Simulation summary

We ran r²SCAN on r²SCAN+rVV10 geometries on one NH3 molecule in amorphous SiO2 (low density) (lowest-energy solute site in one amorphous cell, centred 2.39 Å from the nearest atom of the solute-free host, minimum solute–host separation r(N–Si) = 1.98 Å) (remark: not checked against measurements; the glass is a bond-switching model) and found that its solution energy (from the free gas, negative if bound) is -0.65 eV.
When an extra La atom in amorphous Ta2O5 (charge +3, Fermi level at mid-gap, mean over cells' lowest sites) is calculated with PBEsol on r²SCAN geometries (remark: not checked against measurements; a learned potential made the glass; the glass settled further in some cells), the solution energy (against bulk La) is -7.22 eV and the solution energy (against a free La atom) is -11.96 eV.
We ran r²SCAN+rVV10 on rescaled r²SCAN geometries on interstitial B in NiSi (Pnma) (most stable site, B next to 4 Si and 6 Ni, B taken from B2H6 with release of H2) (remark: not checked against measurements) and found that its solution energy (without zero-point energy) is 2.16 eV and its solution energy (with zero-point energy from r2SCAN) is 1.81 eV.
When a Ta substitutional on W in WSi2 (I4/mmm) (chemical potentials bounded by the elemental phases or spontaneous vacancy formation, competing compounds not considered) is calculated with optB86b-vdW on r²SCAN geometries (remark: not checked against measurements; may not be converged with the cell's size), the solution energy (W-rich, Ta from bulk Ta) is -0.26 eV and the solution energy (Si-rich, Ta from bulk Ta) is -1.18 eV.
We ran PBEsol on r²SCAN geometries on a Pt substitutional on Ta in TaC (Fm-3m) (chemical potentials bounded by the elemental phases or spontaneous vacancy formation, competing compounds not considered) (remark: not checked against measurements) and found that its solution energy (Ta-rich, Pt from bulk Pt) is 4.45 eV and its solution energy (C-rich, Pt from bulk Pt) is 4.02 eV.
We ran PBEsol on r²SCAN geometries on Pt on Si's site in TiSi2 (Fddd) (rich limits set by the pure elements or spontaneous vacancies, ignoring other compounds) (remark: not checked against measurements) and found that its solution energy (Ti-rich, Pt from bulk Pt) is -0.11 eV and its solution energy (Si-rich, Pt from bulk Pt) is 0.90 eV.
When one He atom in InGaZnO4 (amorphous) (lowest-energy solute site in one amorphous cell, centred 1.87 Å from the nearest atom of the solute-free host, minimum solute–host separation r(He–O) = 2.38 Å) is calculated with PBE0-D3(BJ) on r²SCAN+rVV10 geometries (remark: not checked against measurements; a learned potential made the glass; bonds of the glass change), the solution energy (from the free gas, negative if bound) is 0.44 eV.
We ran PBEsol on r²SCAN geometries on the Co interstitial in Nb (Im-3m) (remark: not checked against measurements) and found that its solution energy (against bulk Co) is 2.09 eV.